Computed values

Task: estimate the vdW-DF2 result for the (010) surface plane of BeGeN2 (Pna21) (t_film = 14.8 Å).
Answer: ionization potential (IP) 6.48 eV

Q: What does LDA give for the (010) surface plane of SrW2O6 (C2/m) (t_film = 17.6 Å)?
A: The ionization potential (IP) is 6.31 eV.